Calculated properties

[rev-vdW-DF2//r2SCAN+rVV10] fluorine-passivated Si₀.₅Ge₀.₅(100)-2×1 surface with a single F bonded to every dimer atom, etch step (*GeF)(*Si)2SiF + HF(g) → (*Si)2SiF2 + *GeHF (HF breaking the Si-Ge dimer bond), target Si bound before the step to F at 1.60 Å, Ge at 2.47 Å and two Si neighbours at 2.35 and 2.36 Å, 2.47 Å bond severed, in-plane cell area 1.22 nm² (remark: r2SCAN+rVV10 missed its lab check on barriers; one random arrangement of the alloy): forward barrier from the adsorbed state = 1.30 eV
[optB88-vdW//rev-vdW-DF2] the reaction AlH2(N(CH3)3)* → AlH(N(CH3)3)* + H* on Pt(111) (remark: the same calculation in rev-vdW-DF2 missed its lab check; a pose with a barely broken bond is lower; the path may rise further; only an estimate, as no saddle converged): intrinsic activation energy of the surface step, from the adsorbed reactant = 0.17 eV
[r2SCAN on r2SCAN+rVV10 geometries] fully F-covered Si(111) (one terminal F per top Si), C atom (bonded to H and 2 C; one of 3 alike) of intact adsorbed pyridine, surface concentration Γ = 0.87 nm⁻² (remark: an idealized termination): ground-state Bader charge of C = -0.01 e, full span of initial-state C 1s XPS shifts within the set of like atoms (highest − lowest) = 0.28 eV
[RPBE//r2SCAN+rVV10] clean (101̄0)-oriented slab of wurtzite ZnO, ligand transfer O* + PF5 → O-PF4* + F*, which hands F to a top Zn atom (originally bonded to 3 O), periodic surface cell, 1.34 nm² in area (remark: not checked against measurements): binding energy of the reactant on the surface before reaction (negative if bound) = -0.61 eV, ΔE_rxn (separated reactants → product) = -0.85 eV
[transition-state theory on rev-vdW-DF2//r2SCAN+rVV10] α-cristobalite SiO₂(101) with a single-silanol surface concentration of 4.9 × 10¹⁴ cm⁻², reaction O-Y(MeCp)2* + H2O → O-Y(MeCp)(OH)* + MeCpH (co-reactant's ligand exchange; following O-H* + Y(MeCp)3 → O-Y(MeCp)2* + MeCpH; the grafted Y is bonded to one O and one OH of the surface), simulation box cross-sectional area: 1.63 nm2 (remark: r2SCAN+rVV10 missed its lab check on barriers; the products lie above the transition state): log10 surface reaction rate constant (s⁻¹, from the adsorbed state, 400 °C) = 7.8
[rev-vdW-DF2] HCOOH adsorbed on Ru(0001) precovered with 2.9 PF3 per nm², 1.02 nm² cell (remark: this method missed its lab check on clean surfaces): ΔE_ads (negative for stable adsorption) = -0.95 eV, shift in adsorption energy vs. the clean surface (positive if weaker) = -0.11 eV
[r2SCAN + harmonic transition-state theory] TaSi2 (P6222), N migration by the interstitial mechanism, in the fastest direction, within the (001) plane (remark: not checked against measurements; a lower path may have been missed): log10 diffusivity (m²/s, T = 100 °C) = -19.5, log10 diffusivity (m²/s, T = 400 °C) = -13.6, log10 diffusivity (m²/s, T = 800 °C) = -10.9, activation energy for diffusion from the Arrhenius slope at 400 °C = 0.98 eV, base-10 logarithm of the Arrhenius prefactor for diffusion in m²/s at 400 °C = -6.3
[RPBE//r2SCAN+rVV10] H-covered Mo(100) at a coverage of 2.5 H atoms/nm², starting from the clean surface, reaction H(g) → H(surface), periodic surface cell, 0.79 nm² in area (remark: r2SCAN+rVV10 missed its lab check; r2SCAN+rVV10's magnetism here may be an artefact): mean ΔE_rxn from zero up to this coverage = -2.93 eV
[r²SCAN] amorphous gallium-zinc oxide (5:1 Ga:Zn), O atom (bonded to 3 Ga; 3.58 Å from the defect) at an O vacancy (charge +2; the missing O was bonded to 3 Ga; nearest metals Ga at 2.0 Å, Ga at 2.2 Å, Ga at 2.2 Å, Ga at 3.1 Å and Ga at 3.6 Å) (remark: not checked against measurements; a learned potential made the glass; without the cell's charged background, about 0.2 eV higher per unit of positive charge; with the core hole its sign may differ): ΔE_B(O 1s, initial state) with respect to the pristine-film O average = -0.20 eV, O 1s binding energy shift in the initial-state approximation, relative to the same atom without the defect = 0.07 eV
[HISS] O vacancy with added NH near the interface of HfO2/SiO2 on Si(001) (model 2), top interface SiO₂/Si(001), no. 1, 0.0 Å on the Si side (remark: one site in one model; one charge is only metastable; the passivant doesn't stay bonded at the defect; the same calculation in HSE06 missed its lab check): ε(+1/0) − E_VBM, Si = -1.80 eV, ε(0/-1) − E_VBM, Si = 3.13 eV, ε(0/-2) − E_VBM, Si = 2.40 eV, ε(-1/-2) − E_VBM, Si = 1.68 eV
[PBE0-D3(BJ)/SMD//B3LYP-D4] Hf-N cleavage by F⁻(aq) in Hf(OH)₃-NHHf(OH)₃ (oxidized Hf nitride surface, cluster model), plus 3 explicit H2O, etchant conc. 1 M, route beginning with attachment of the incoming group to the metal (remark: this method missed its lab check; the metal has fewer neighbors than in many solids, so may react far more easily than its film; the metal may hold too few waters; ωB97M-V's barriers on metals are below measured ones; forms with a further bridge, which can be much lower, were left out): Gibbs free energy barrier at 25 °C (largest rise from the reactants or any preceding minimum) = 57.5 kJ mol⁻¹, log10(k_Eyring/s⁻¹) per bond at 25 °C with 1 mol/L etchant = 2.7
[HSE06 on r2SCAN geometries] amorphous In-Ga-Zn-O (In:Ga:Zn = 2:1:2), O atom (bonded to 2 Ga and 2 Zn; 3.90 Å from the defect) at an O vacancy (charge +2; the missing O was bonded to 2 In and 1 Zn; nearest metals In at 2.3 Å, Zn at 2.6 Å, Zn at 2.8 Å, In at 2.9 Å and Zn at 3.2 Å) (remark: such values missed their lab check; a learned potential made the glass): C_Q(¹⁷O) = 1.70 MHz
[r2SCAN ΔSCF on r2SCAN+rVV10 geometries] bare Ir(111), O atom (in C5H7O2; bonded to C, and to Ir of the surface; O-C 1.25 Å, O-surface Ir 2.14 Å) of the adsorbed product of the step Cu(acac)2 → Cu(acac)* + acac*, coverage 0.98 per nm² (remark: not checked against measurements; the product may have lower forms): XPS chemical shift of O 1s vs. O bonded to 2 H in H₂O(g) (adsorbate-free surface work function added) = -3.04 eV, oxygen 1s chemical shift (initial-state part, relative to oxygen bonded to 2 H in H₂O vapour, after adding the work function of the surface without adsorbates) = 2.23 eV, final-state (FS) term of the O 1s CLS (ref. O bound to 2 H in H₂O gas, adsorbate-free surface WF added) = -5.27 eV
[LDA] parallel bilayer of GaSe-type AlSe on SnS2 midway between AbC AbbA and AbC BccB stacking, stacking sequence read from the bottom up, capital letters denote anions, lattice-matched by strain (remark: not checked against measurements): energy relative to AbC AbbA stacking = 17.17 meV per unit cell, van der Waals gap (distance between facing atomic planes) = 3.107 angstrom, electrostatic potential jump from the vacuum below to the vacuum above = 133.6 mV
[PBEsol on r2SCAN geometries] NbSi₂ (P6₂22), interstitial molybdenum (Moᵢ) diffusion (remark: not checked against measurements): migration energy for three-dimensional diffusion = 0.80 eV, highest saddle-point energy along the Mo diffusion path relative to bulk Mo = 5.54 eV
[r2SCAN+rVV10] 4H-SiC (0001) surface with the remaining sites H-covered, reaction H2O(g) → OH* + H* (dissociative adsorption) at two neighbouring top atoms (bare Si and bare Si), slab model with a 0.98 nm² lateral cell: length of the newly formed O-Si bond in the product = 1.64 angstrom, length of the newly formed H-Si bond in the product = 1.49 angstrom
[r2SCAN on HSE06 geometries] hexagonal GaN, beryllium incorporated on the gallium sublattice, charge 0, spin 1/2, about C3v symmetry, nucleus: Ga with 4 N at 1.95 to 1.97 Å, 5.13 Å from the atom with the most spin, mean of 3 alike: ⁶⁹Ga quadrupolar coupling constant C_Q = 3.18 MHz, atomic spin population (Voronoi partitioning) = 0.002 electrons
[r2SCAN+rVV10] β-Si₃N₄(0001) (NH₂: 6.0/nm², NH: 6.0/nm²), reaction N-W(NtBu)2(NMe2)* + NH3 + NH3 → N-W(NtBu)2(NH2)* + HNMe2 + NH3 (co-reactant's ligand exchange; following N-H* + W(NtBu)2(NMe2)2 → N-W(NtBu)2(NMe2)* + HNMe2; the grafted W is bonded to one NH of the surface), simulation box cross-sectional area: 1.50 nm2: lower bound on the imaginary barrier frequency ω‡ = 1159 cm^-1
[CCSD(T)//ωB97X-D3(BJ)] gas-phase dissociative electron attachment e⁻ + GeH(NMe2)2 → Ge(NMe2)2⁻ + H (remark: not checked against measurements): thermodynamic threshold energy at 0 K = 1.24 eV
[r²SCAN] SiGe (space group F-43m) doped with 3.7×10²⁰ cm⁻³ S occupying 1.56% of the Si sublattice, non-SOC calculation, atomically ordered alloy, regular array of charge-neutral dopants, local symmetry -43m, undoped lattice constants from r2SCAN (remark: not checked against measurements; another form is close in energy, and other methods may prefer it; its carriers are neither clearly free nor bound): calculated lowest unoccupied minus highest occupied band energy in the doped supercell over the k-point set = 0.038 eV
[DD-PBE0 on HSE06 geometries] monoclinic HfO₂, lutetium-aluminum pair (Lu_Hf–Al_Hf), charge -1, spin 1/2, about C1 symmetry, nucleus: O with 3 Hf at 2.04 to 2.13 Å, 4.92 Å from the atom with the most spin (remark: this charge is never the stable one): isotropic ¹⁷O HFCC = -2.65 MHz, ¹⁷O dipolar hyperfine coupling T (A∥ = a_iso + 2T) = -2.32 MHz, atomic spin population (Voronoi partitioning) = 0.013 electrons
[DD-PBE0 on HSE06 geometries] α-Al2O3 (R-3c), La on Al's site next to interstitial O, charge +2, spin 1, about C1 symmetry, nucleus: La with 11 O at 2.11 to 3.06 Å, part of the defect, 4.18 Å from the atom with the most spin (remark: the isotropic part lacks core polarization): A_iso(¹³⁹La) = 13.5 MHz, anisotropic ¹³⁹La hyperfine coupling constant b (A∥ = a + 2b) = 15.5 MHz
[one-shot HSE06 on r2SCAN+rVV10 orbitals and geometries] free-standing (011) slab of nonpolar orthorhombic (Pbcn) ZrO₂ with 8 cation layers, 2 adsorbed H₂O per face per 38 Å² surface unit cell, indices based on a 5.0 × 5.6 × 5.2 Å unit cell (remark: not checked against measurements; the Pbcn crystal isn't quite a minimum; the bare film is only metastable; it may have no barrier to the lower form; sensitive to the arrangement of H; only metastable): ionization energy shift with respect to the bare film (referenced to the bulk band edge, average of both faces) = 0.84 eV
[LAK on r2SCAN geometries] amorphous indium-gallium oxide (1:2 In:Ga), O atom (bonded to 4 Ga; 3.65 Å from the defect) at interstitial H (charge -1; as a hydroxyl; nearest metals Ga at 2.5 Å, Ga at 2.6 Å, In at 2.9 Å, In at 3.1 Å and Ga at 3.3 Å) (remark: such values missed their lab check; a learned potential made the glass; it may ionize in a larger cell; metals trap two of the electrons, and in HSE06 such forms are almost never as stable as charge +1): C_Q(¹⁷O) = 2.92 MHz
[r2SCAN+rVV10] B1 PbS, magnesium incorporated on the lead sublattice: QTAIM charge of the Mg atom with the defect in the 0 charge state = 1.70 e
[PW6B95-D3(BJ)//ωB97X-D3(BJ)] Rh(hfac)(CO)₂(g) + HI(g) → RhI(CO)₂(g) + Hhfac(g), Hhfac: hexafluoroacetylacetone (enol), hfac: hexafluoroacetylacetonate (remark: the same calculation in ωB97M-V missed its lab check on transition metals' reaction enthalpies): Δ_rH(298 K) = 50.2 kJ mol⁻¹
[HSE06] wurtzite AlN (P6₃mc), magnesium-germanium pair (Mg_Al–Ge_Al), charge +1, spin 1/2, about Cs symmetry, nucleus: N with 3 Al at 1.91 Å and 1 Mg at 2.20 Å, with the most spin: integrated p spin density inside the atomic PAW sphere = 0.429 electrons
[ωB97M-V//r2SCAN+rVV10] ScF3(100) at its fivefold site, reaction Sc* + 3 F* + 3 Hdmae(g) → Sc vacancy + Sc(dmae)3(g) + 3 HF(g) (dmae = 2-dimethylaminoethoxide) at a top Sc atom (originally bonded to 5 F), 1.62 nm² cell (remark: r2SCAN+rVV10 missed its lab check on which materials etch; includes a rearrangement of the surface; the vacancy's form may be peculiar to r2SCAN+rVV10): net reaction energy per atom removed = 5.27 eV
[harmonic transition-state theory on RPBE//rev-vdW-DF2] *CHOH → *HCO + *H over Rh(100) (remark: further bonds break past the saddle): log₁₀ of the forward rate constant k_f (s⁻¹) at 200 °C = 8.5, log₁₀ of the forward rate constant k_f (s⁻¹) at 300 °C = 9.4, log₁₀ of the forward rate constant k_f (s⁻¹) at 400 °C = 9.9, log₁₀(k_−1/s⁻¹), reverse step, per site with θ = 1 for each reacting adsorbate, T = 300 °C = 4.6
[r²SCAN] a-Ga₂O₃, O atom (bonded to 3 Ga; 3.35 Å from the defect) at interstitial H (charge -1; as a hydroxyl; nearest metals Ga at 2.4 Å, Ga at 2.5 Å, Ga at 2.7 Å, Ga at 3.3 Å and Ga at 3.3 Å) (remark: such values missed their lab check; a learned potential made the glass; metals trap two of the electrons; includes a lasting rearrangement of the glass; the sign means little, as η is near 1): C_Q(¹⁷O) = -4.01 MHz, EFG tensor asymmetry = 0.91
[r²SCAN] amorphous indium-gallium oxide (1:1 In:Ga), O atom (bonded to 2 In and 1 Ga; 2.52 Å from the defect) at an O vacancy holding one H (charge -1; as H on metal; the missing O was bonded to 3 In and 1 Ga; nearest metals Ga at 1.9 Å, In at 2.4 Å, In at 2.6 Å, In at 2.7 Å and In at 3.1 Å) (remark: not checked against measurements; a learned potential made the glass; it may ionize in a larger cell; metals trap two of the electrons, and in HSE06 such forms are almost never as stable as charge +1; includes a lasting rearrangement of the glass; without the cell's charged background, about 0.2 eV higher per unit of positive charge; with the core hole its sign may differ): ΔE_B(O 1s, initial state) with respect to the pristine-film O average = -0.12 eV, O 1s binding energy shift in the initial-state approximation, relative to the same atom without the defect = 0.15 eV
[PBE0-D3(BJ) on r2SCAN+rVV10 geometries] amorphous La2Si2O7, reaction Si-O + HBr → Si-Br + H-O of one molecule with one Si-O bond, at one 1.66 Å bond picked for a low transition state, with the attacked Si bonded to 4 O, and the leaving O to 2 Si at an angle of 123° to the bond (remark: a learned potential made the glass; the molecule is no longer intact at the start): calculated Γ-point band gap of the supercell in the pre-reaction complex = 6.63 eV